amorphous SiO2 with 4.1 OH per nm², reaction [C4H9O3P]H* + Mo(NtBu)2(NMe2)2 → [C4H9O3P]Mo(NtBu)2(NMe2)* + HNMe2 (Mo(NtBu)2(NMe2)2 = bis(tert-butylimido)bis(dimethylamido)molybdenum) at a full inhibitor layer of butylphosphonic acid (bound by BuPO3H2 + OH* → PC4H10O3* + H2O; 3.4 per nm²), 1.45 nm² cell by r2SCAN+rVV10 (remark: not checked against measurements; one patch of a glass that a learned potential made; the slab has a lower form) → ΔE_r for forming the adsorbed products from the non-interacting reactants -1.00 eV, E(separated products) − E(separated reactants) -0.53 eV
reaction Mo((CH3)3CN)2(N(CH3)2)* → Mo((CH3)3CN)(N(CH3)2)* + (CH3)3CN* on Mo/N-terminated β-Mo2N(001) by RPBE//rev-vdW-DF2 (remark: this method puts whole depositions too far uphill; the program warned about an electronic state) → surface reaction energy ΔE, each adsorbate in its own cell -0.09 eV
amorphous Ta₂O₅ with 4.7 OH/nm², reaction O-H* + MoO2Cl2 → O-MoOCl2(OH)* at a full inhibitor layer of acetic acid (bound by AcOH + OH* → C2H3O2* + H2O; 3.9 per nm²), less one molecule per cell,, 1.27 nm² of surface per supercell by optB88-vdW//r2SCAN+rVV10 (remark: not checked against measurements; one patch of a glass that a learned potential made; other bonds change too; the slab has a lower form) → ΔE_r for forming the adsorbed products from the non-interacting reactants -1.16 eV
reaction Zr(Cp)* + H* → Zr* + CpH* on Si-terminated ZrSi2(021) (axes c < a < b) by RPBE//rev-vdW-DF2 (remark: this method puts whole depositions too far uphill) → surface reaction energy ΔE, each adsorbate in its own cell 2.28 eV